First-principles data

| formula | case | functional | remark | result |
|---|---|---|---|---|
| a Ge dangling bond (backed by two O and one Ge) with added Cl near the interface of GeO2 on Ge(001) (model 2) | 1.2 Å into the amorphous GeO2 from interface 1 | HISS | one site in one model; the site was built around H, so may be tight; a lower structure may be missing; not checked against measurements | ΔE_rxn for passivation (ref. molecular Cl2, EF at Ge midgap, neg. = exothermic) -1.91 eV; E(products) − E(reactants) for passivation by HCl yielding 1/2 H2, with εF at germanium midgap -0.89 eV |
| SiO2/Si0.75Ge0.25(001) interface with the Si0.75Ge0.25 strained to Si | Si dangling bond (backed by two Si and one Ge, a centre of the Pb family) with added Cl near the interface, Si0.75Ge0.25 side of interface 1, d = 0.9 Å | HSE06 | one site in one model; the site was built around H, so may be tight; a lower structure may be missing; not checked against measurements | reaction energy ΔE of passivation by atom exchange with Cl2 molecules, for a Fermi level in the middle of the Si0.75Ge0.25 band gap (ΔE < 0 if exothermic) -2.51 eV; passivation energy ΔE_pass with HCl as precursor and 1/2 H2 as by-product (negative = exothermic), EF at midgap of Si0.75Ge0.25 -1.53 eV |
| a Si dangling bond (backed by two Si and one O) with added Cl near the interface of HfSiO4 on Si(001) | 0.6 Å into the Si from interface 2, the lower (001) face of Si against HfSiO4 | r2SCAN | one site in one model; the site was built around H, so may be tight; a lower structure may be missing; not checked against measurements | ΔE_rxn for passivation (ref. molecular Cl2, EF at Si midgap, neg. = exothermic) -2.45 eV; E(products) − E(reactants) for passivation by HCl yielding 1/2 H2, with εF at silicon midgap -1.48 eV |